{"compound": "AgF2H", "space_group": "R-3m, #166", "system": "+2% equibiaxial strain in (0001)", "method": "GGA-PBEsol", "strain along the (0001) plane normal [%]": -2.728}
{"compound": "Ba3Mn2FeO9", "space_group": "P3m1, #156", "system": "-0.75% equibiaxial strain in (0001)", "method": "r²SCAN", "strain along the (0001) plane normal [%]": 0.220}
{"compound": "Sr3MnN3", "space_group": "P63/m, #176", "system": "+1% equibiaxial strain in (0001)", "method": "r²SCAN", "strain along the (0001) plane normal [%]": -0.648}
{"compound": "Rb2KAs", "space_group": "P63/mmc, #194", "system": "+0.5% equibiaxial strain in (0001)", "method": "HSE06", "strain along the (0001) plane normal [%]": -0.223}